Calculated properties

GaAlAsSb [P3m1], shear strain of +3.6% between the [1-100] and [0001] directions; PET-OMAD-S (machine-learned potential) (remark: without LO-TO splitting); ω_max(Γ) 342 cm-1
Mo3Ti [Pm-3n]; PET-OMat-S (machine-learned potential) (remark: without LO-TO splitting); ω_max(Γ) 265 cm-1
Sr3SnTi2O9 [P4/mmm]; DFT-PBE (remark: without LO-TO splitting); ω_max(Γ) 760 cm-1
NiSbTe4 [P2/m]; PET-OMat-S (machine-learned potential) (remark: without LO-TO splitting); ω_max(Γ) 187 cm-1